Calculated properties

1. PdRh7 (Fm-3m, cubic), point defect In_Pd, site fraction 1/4: DFT (PBEsol) DOS near EF (about ±0.4 eV) 1.447 states/eV per atom